Calculated properties

According to PET-OMAD-S (machine-learned potential), Ag2AlY in #225 has a bulk modulus of 87 GPa. According to DFT-PBEsol, BaHgO2 in #166 (biaxial ε_∥ = -1%, (0001) plane) has a bulk modulus of 55 GPa. According to PET-OMAD-S (machine-learned potential), N4Ti3Zr in #221 has a bulk modulus of 252 GPa. According to PET-MAD-S 1.6 (machine-learned potential), BAl2P2As in P3m1 has a bulk modulus of 93 GPa. According to DFT-PBEsol, BPSe4 in I-4 has a bulk modulus of 30 GPa. At the PET-OMAD-S (machine-learned potential) level, GePtZr in #216 shows a bulk modulus of 149 GPa. At the DFT-PBEsol level, IrHg2 in P4/mmm shows a bulk modulus of 130 GPa. According to DFT-PBEsol, 4H-zinc sulphide in #186 (initial structure: P63mc) has a bulk modulus of 79 GPa. In the lab, ZnS (sphalerite, F-43m) shows a bulk modulus of 76.5 GPa. At the DFT-PBE level, NaHF2 (sodium hydrogen difluoride) in #166 shows a bulk modulus of 31 GPa. According to DFT-PBEsol, CuLi3 in #221 has a bulk modulus of 28 GPa. According to DFT-PBEsol, Cd2S3Zn in #44 has a bulk modulus of 67 GPa. At the DFT-PBEsol level, Ti2InB in P63/mmc shows a bulk modulus of 113 GPa.